Computed values

CS<sub>2</sub> in P4<sub>2</sub>/mnm, biaxially strained by +2.25% in the (001) plane, cell otherwise fixed / HSE06+D3 (remark: doubtful) / reciprocal of the direction-averaged inverse hole effective mass: 1.265 m0
KHSe in Cc / DFT-PBEsol (remark: doubtful) / reciprocal of the direction-averaged inverse hole effective mass: 2.508 m0
Al<sub>2</sub>SSe<sub>2</sub> in Cc, under uniaxial strain of +1% in the [001] direction / DFT-r2SCAN / reciprocal of the direction-averaged inverse hole effective mass: 1.708 m0 / elastic strain energy: 0.547 meV per atom / uniaxial stress (+ tensile, − compressive): 0.744 GPa
C16H16N2S4 in P-1, at 4 GPa / rVV10 (remark: doubtful) / reciprocal of the direction-averaged inverse hole effective mass: 4.185 m0